DFT results

Task: estimate the r2SCAN meta-GGA result for Cu1 Ir1 S4 (P2/m, No. 10).
Answer: average Cu-site bond length (4 nearest neighbors) 2.254 Å